Simulation summary

[DD-PBE0 on HSE06 geometries] 4H-SiC, F-Ti pair (Fᵢ–Ti_Si), 4H polytype, charge 0, spin 1/2, on the quasi-cubic site of Si, about Cs symmetry, nucleus: Si with 4 C at 1.81 to 1.96 Å and 1 Ti at 2.58 Å, 2.58 Å from the atom with the most spin (remark: this charge is never the stable one): net spin on the atom (in its Voronoi cell) = 0.040 electrons